With GGA-PBE, we obtain for YRe₂SiC (No. 63) (at 8 GPa) a density of states within about 0.2 eV of the Fermi level of 0.423 states/eV per atom.

With r2SCAN meta-GGA, we obtain for ordered Pt₂Ge₀.₅Si₀.₅ (No. 187) (constrained to the Ru₄GeSi lattice) a density of states within about 0.2 eV of the Fermi level of 0.460 states/eV per atom.

Calculations on titanium zirconium tantalum silicide (TiZr₂TaSi₄) (No. 25) (+2.4% axial strain in the [010] direction) with LAK yield a density of states within about 0.2 eV of the Fermi level of 0.475 states/eV per atom.

Calculations on Au₇Zn intermetallic (No. 10) (-1.5% axial strain in the [010] direction) with GGA-PBE yield a density of states within about 0.2 eV of the Fermi level of 0.299 states/eV per atom.

Calculations on Cd2AgIn (F-43m) with GGA-PBEsol yield a density of states within about 0.2 eV of the Fermi level of 0.370 states/eV per atom and a mean Fermi velocity of 12.79 10⁵ m/s.

Calculations on MnCoNi₂ intermetallic (No. 47) (ε_biax = -0.8% in the (001) plane) with r2SCAN meta-GGA (remark: not the ground state) yield a density of states within about 0.2 eV of the Fermi level of 0.507 states/eV per atom, a mean Fermi velocity of 4.504 10⁵ m/s, a spin polarisation near the Fermi level of -47.90 % and a largest spin moment on one atom of 3.559 μB.

With DFT-LDA, we obtain for Pd2GeSi (Pmn21) (+0.75% biaxial strain in the (001) plane) a density of states within about 0.2 eV of the Fermi level of 0.230 states/eV per atom, an energy relative to the unstrained cell of 1.140 meV/atom and a mean in-plane stress, positive in tension of 1.617 GPa.

Calculations on theta-TaN (No. 187) (+1.2% axial strain in the [0001] direction) with GGA-PBE yield a density of states within about 0.2 eV of the Fermi level of 0.034 states/eV per atom, an energy relative to the unstrained cell of 3.645 meV/atom and a uniaxial stress, positive in tension of 8.820 GPa.

With GGA-PBE, we obtain for platinum copper tin antimonide (Pt₃Cu₃SnSb) (No. 25) a density of states within about 0.2 eV of the Fermi level of 0.469 states/eV per atom.

Calculations on platinum cobalt silicide (PtCo₂Si₆) (No. 71) with GGA-PBEsol yield a density of states within about 0.2 eV of the Fermi level of 0.298 states/eV per atom.

With PBEsol+U, we obtain for MgZn3Se4 (R-3m) (remark: doubtful) a density of states within about 0.2 eV of the Fermi level of 0.132 states/eV per atom.

As measured, Ag (Fm-3m) at ambient pressure has a plasma energy of 9.2 eV (Drude fit with constant interband permittivity). Calculations on Ag (at 2.5 GPa) with r2SCAN meta-GGA yield a density of states within about 0.2 eV of the Fermi level of 0.253 states/eV per atom, a mean Fermi velocity of 14.81 10⁵ m/s, a Drude plasma energy (mean over directions) of 9.413 eV and a resistivity times mean free path, ρλ (mean over directions) of 8.398 10⁻¹⁶ Ω m².

With GGA-PBE, we obtain for TaNi₃GeSi₃ (No. 6) (ε_biax = +1.5% in the (001) plane) a density of states within about 0.2 eV of the Fermi level of 0.437 states/eV per atom, an energy relative to the unstrained cell of 4.048 meV/atom and a mean in-plane stress, positive in tension of 2.862 GPa.

With GFN1-xTB (tight binding), we obtain for Ge₂Si (No. 139) (remark: doubtful: it relaxed to a cell whose proportions differ from the given one's by over 8%) a density of states within about 0.2 eV of the Fermi level of 0.444 states/eV per atom, a mean Fermi velocity of 9.331 10⁵ m/s and an energy relative to the Imm2 structure of 503.2 meV/atom.

With optB86b-vdW, we obtain for TaCuAl₂ intermetallic (No. 139) (applied [100]–[001] shear of +3.38%) a density of states within about 0.2 eV of the Fermi level of 1.113 states/eV per atom, a mean Fermi velocity of 2.694 10⁵ m/s, an energy relative to the unstrained cell of 3.812 meV/atom and a shear stress of 2.319 GPa.

Calculations on TaNbCN (No. 156) with GGA-PBEsol yield a density of states within about 0.2 eV of the Fermi level of 0.602 states/eV per atom and a mean Fermi velocity of 3.771 10⁵ m/s.